When a Zn atom (bonded to 5 O; to 4 O without the defect; 2.65 Å from the defect) at interstitial H (charge -1; as a hydroxyl; nearest metals Ga at 2.4 Å, Ga at 2.5 Å, Zn at 2.6 Å, Zn at 2.7 Å and In at 2.8 Å) in a-InGaZnO (In:Ga:Zn = 1:3:2) is calculated with LAK on r2SCAN geometries (remark: such values missed their lab check; a learned potential made the glass; metals trap two of the electrons, and in HSE06 such forms are almost never as stable as charge +1), the quadrupole coupling C_Q of ⁶⁷Zn is 17.6 MHz.
When a Ni interstitial in zinc-blende AlAs (neutral) is calculated with PBEsol (partly with r2SCAN force constants) + T-matrix and Boltzmann transport (remark: the same calculation in r2SCAN missed its lab check; rough, as an atom is too loosely held to be harmonic), the lattice thermal conductivity at 300 K (1e17 defects/cm³) is 70.3 W/(m K), the lattice thermal conductivity at 300 K (1e18 defects/cm³) is 67.9 W/(m K), the lattice thermal conductivity at 300 K (1e19 defects/cm³) is 55.4 W/(m K), the lattice thermal conductivity at 300 K (1e20 defects/cm³) is 28.7 W/(m K) and the lattice thermal conductivity at 300 K (1e21 defects/cm³) is 11.2 W/(m K).
When the reaction O-H* + HfCl4 → O-HfCl3* + HCl on a-TiO2 slab with 4.1 surface OH per nm² (1.46 nm² cell) is calculated with optB88-vdW//r2SCAN+rVV10 (remark: r2SCAN+rVV10 missed its lab check on barriers; one patch of a glass that a learned potential made), the activation barrier (from the adsorbed state) is 0.57 eV and the transition-state energy (relative to the separated reactants) is -1.38 eV.
We ran harmonic transition-state theory on rev-vdW-DF2 on the conversion of adsorbed MoO2I2 and adsorbed zinc into adsorbed MoO2I and adsorbed ZnI on Mo(110) (remark: this method missed its lab check on barriers; the barrier may be too low, as DFT didn't follow the whole path) and found that its log10 of the forward rate constant in s⁻¹ (200 °C, per site at unit coverages) is 0.8, its log10 of the forward rate constant in s⁻¹ (300 °C, per site at unit coverages) is 2.9 and its log10 of the forward rate constant in s⁻¹ (400 °C, per site at unit coverages) is 4.4.
We ran r2SCAN on a Ga atom (neighbours O at 1.80, 1.83 and 1.85 Å; H at 1.69 Å; nearest metal Ga at 3.11 Å; 1.69 Å from the defect) at an O vacancy holding one H (charge +1; as H on metal; the missing O was bonded to 2 In and 2 Ga; nearest metals Ga at 2.0 Å, In at 2.1 Å, Ga at 2.3 Å, In at 2.7 Å and Ga at 3.3 Å) in a-In-Ga-O (cation ratio In:Ga = 3:1) (remark: such values missed their lab check; a learned potential made the glass; the sign means little, as η is near 1) and found that its quadrupole coupling C_Q of ⁷¹Ga is -18.3 MHz and its field-gradient asymmetry η is 0.93.
We ran PBE0-D3(BJ)/SMD//B3LYP-D4 on the aqueous cleavage of the Al-N bond of [Al(OH)3-NH2]⁻ (a cluster model of AlN in an alkali) by H2O2 (keeping its O-O bond) (3 further explicit waters, etchant at 1 mol/L, a path on which the metal first binds the new group) (remark: this method missed its lab check; the change with temperature is unreliable; the metal has fewer neighbors than in many solids, so may react far more easily than its film; the metal may hold too few waters; ωB97M-V's barriers on metals are below measured ones) and found that its log10 of the Eyring rate per bond in s⁻¹ (80 °C, 1 mol/L of etchant) is 7.1.
When one H2 molecule in low-density amorphous SiO2 network (at one cell's bottleneck, in a ring of 9 Si and 9 O atoms, centred 2.68 Å from the nearest atom of the undisturbed glass, closest contact H to O 2.52 Å, at the transition state) is calculated with r2SCAN+rVV10 (remark: the glass is a bond-switching model; one of the path's saddles is unconfirmed, so the barrier may be too low), the harmonic wavenumber of the guest with the glass held still (highest mode) is 4390 cm-1, the harmonic wavenumber of the guest with the glass held still (2nd highest mode) is 410 cm-1, the harmonic wavenumber of the guest with the glass held still (3rd highest mode) is 250 cm-1, the harmonic wavenumber of the guest with the glass held still (4th highest mode) is 140 cm-1 and the harmonic wavenumber of the guest with the glass held still (5th highest mode) is 130 cm-1.
We ran optB88-vdW//rev-vdW-DF2 on the reaction Cu(dmap)2* + O* → Cu(CH3N(CH3)CH2C(CH3)O)(dmap)* + OH* on Cu(111) (dmap: 1-dimethylamino-2-propoxide) (remark: this method puts whole depositions too far uphill) and found that its reaction energy (each species adsorbed separately) is -0.37 eV.